Calculated properties

Within transition-state theory on ωB97M-V//r2SCAN+rVV10, Si3H8 adsorbed on Si(110), with one H on each top Si atom (1.25 nm² cell) (remark: not checked against measurements) is found to have a log10 k$_{des}$ (k$_{des}$ in s⁻¹) for desorption of the intact molecule at 150 °C of 12.3.

Within ωB97M-V//r2SCAN+rVV10, the reaction O-H* + Ge2H6 → O-GeH3* + GeH4 on OH-terminated amorphous HfO$_{2}$ (6.7 OH nm⁻²) (cell footprint 1.19 nm²) (remark: not checked against measurements; one patch of a glass that a learned potential made) is found to have an energy of the adsorbed products relative to the separated reactants of -0.50 eV, a reaction energy from the separated reactants to the separated products of 0.00 eV and a ΔE$_{des}$ (gaseous product) of 0.50 eV.

Within optB88-vdW//r2SCAN+rVV10, trimethylindium adsorbed on a full inhibitor layer of aniline (bound by aniline → C6H6N* + ½ H2; 4.5 per nm²), less one molecule per cell, on bare TiN(100) (1.78 nm² cell) (remark: not checked against measurements) is found to have a molecular adsorption energy (negative if bound) of -1.06 eV.

Within transition-state theory on r2SCAN+rVV10, the reaction Ru(EtCp)* + H2 → RuH(EtCp)* + H* (with that H on an atom that held the fragment) on methylated amorphous SiO2 (a model of SiOCH), with 2.8 Si-CH3 and 1.4 OH per nm², carrying the product of O-H* + Ru(EtCp)(NC4H4) → O-Ru(EtCp)* + pyrrole (lateral cell area 1.45 nm², under 10 Pa of gas) (remark: not checked against measurements; one patch of a glass that a learned potential made; the reference surface relaxed to a lower form; the slab may have a lower form) is found to have an Arrhenius parameter E$_{a}$ for the rate constant from the adsorbed state at 250 °C of 1.01 eV, a log10 of the prefactor of the reaction from the adsorbed state in s⁻¹ at 250 °C of 13.0, a log10[k(250 °C)/s⁻¹] for the adsorbed precursor state reacting of 3.3 and a log10 of the site-normalized forward reaction rate in s⁻¹ at 250 °C, treating the reaction as irreversible of -2.1.

The reaction MoO2Cl2 → MoO2Cl* + Cl* at a full inhibitor layer of (dimethylamino)trimethylsilane (bound by SiMe3(NMe2) → SiC5H14N* + ½ H2; 1.9 per nm²) on clean iridium (111) surface (lateral cell area 1.59 nm², under 10 Pa of gas) was studied in transition-state theory on rev-vdW-DF2//r2SCAN+rVV10 (remark: not checked against measurements; from a constrained structure, not a true saddle; the inhibitors move aside, over an unknown barrier; the product can fall back, so it assumes a further step that takes 1 s; the top may be a constrained point on the way into the layer; with estimated vibrations), where its log10 of the net rate per site in s⁻¹ at 250 °C, ignoring competing reactions equals -3.8, its log10 of the net rate per site in s⁻¹ at 400 °C, ignoring competing reactions equals -6.0 and its log10 of the net rate per site in s⁻¹ at 550 °C, ignoring competing reactions equals -7.3.

The reaction SiC4H10* + SiC4H9* + H* → Si2C4H11* + C4H9* at a full inhibitor layer of butylsilane (bound by SiH3(nBu) → SiC4H10* + H2; 6.3 per nm²) on clean ruthenium (0001) surface (cell footprint 1.57 nm²) was studied in transition-state theory on r2SCAN+rVV10 (remark: this method missed its lab check on layers' densities and losses; the products may lie far above their lowest places; with estimated vibrations), where its log10 of the rate constant of the reverse reaction in s⁻¹ at 250 °C equals 8.4.

H2O adsorbed on a full inhibitor layer of bis(dimethylamino)dimethylsilane (bound by SiMe2(NMe2)2 + H* → SiC4H12N* + C2H7N; 2.0 per nm²) on amorphous MoO3 with 4.1 OH per nm² (a model of molybdenum's native oxide) (1.46 nm² cell, gas at 10 Pa) was studied in transition-state theory on rev-vdW-DF2//r2SCAN+rVV10 (remark: r2SCAN+rVV10 missed its lab check on layers' densities and losses; one patch of a glass that a learned potential made), where its log10(θ) at adsorption-desorption equilibrium for the intact molecule, 250 °C, reactions ignored equals -5.7.

Dicarbonyl(cyclopentadienyl)cobalt adsorbed on a full inhibitor layer of acetic acid (bound by AcOH → C2H3O2* + ½ H2; 6.7 per nm²), less one molecule per cell, on bare Cu(111) (1.48 nm² cell) was studied in optB88-vdW//r2SCAN+rVV10 (remark: not checked against measurements), where its molecular adsorption energy (negative if bound) equals -0.78 eV.

The reaction O-H* + HfCl4 → O-HfCl3* + HCl at a full inhibitor layer of (dimethylamino)trimethylsilane (bound by SiMe3(NMe2) + H* → SiC3H9* + C2H7N; 2.8 per nm²) on hydroxylated wurtzite ZnO(0001) (5.6 bridging OH/nm²) (cell footprint 1.44 nm²) was studied in r2SCAN+rVV10 (remark: not checked against measurements; a surface atom is drawn up, over an unknown barrier; from a constrained structure, not a true saddle; other bonds change too; the polar slab has an unscreened field; the top may be a constrained point on the way into the layer), where its saddle-point energy relative to the isolated reactants equals 0.17 eV and its change in transition-state energy due to the inhibitor (inhibited − uninhibited, most favorable site on each) equals 3.04 eV.

Bis(acetylacetonato)dioxomolybdenum adsorbed on a full inhibitor layer of aniline (bound by aniline + OH* → C6H6N* + H2O; 4.5 per nm²), less one molecule per cell, on OH-terminated amorphous Al$_{2}$O$_{3}$ (7.2 OH nm⁻²) (cell footprint 1.11 nm²) was studied in optB88-vdW//r2SCAN+rVV10 (remark: not checked against measurements; crowded by its periodic images; one patch of a glass that a learned potential made; the slab has a lower form), where its molecular adsorption energy (negative if bound) equals -1.11 eV.

The reaction Ru(cymene)(chd) → Ru(cymene)* + chd (Ru(cymene)(chd) = (1,3-cyclohexadiene)(p-cymene)ruthenium) on amorphous Si3N4 with 4.3 NH2 and 4.3 NH per nm² (1.16 nm² cell, gas at 10 Pa) was studied in transition-state theory on HSE06-D3(BJ)//r2SCAN+rVV10 (remark: r2SCAN+rVV10 missed its lab check on sticking probabilities; a lower path may exist; its edge-sharing tetrahedra may be unusually reactive; one patch of a glass that a learned potential made; the slab has a lower form), where its log10[k(250 °C)/s⁻¹] for the adsorbed precursor state reacting equals -16.9.

The reaction AlMe2(OiPr) → C5H12AlO* + H* (by C-H scission; AlMe2(OiPr) = isopropoxodimethylaluminium) on amorphous RuO$_{2}$ film on Ru(0001) bearing 3.8 OH/nm² (model of the native oxide on Ru) (cell footprint 1.57 nm²) was studied in RPBE//r2SCAN+rVV10 (remark: r2SCAN+rVV10 missed its lab check on barriers; a structure isn't fully relaxed; its electronic state is in doubt; one patch of a glass that a learned potential made; other bonds change too; the reference surface relaxed to a lower form), where its saddle-point energy relative to the isolated reactants equals 1.73 eV.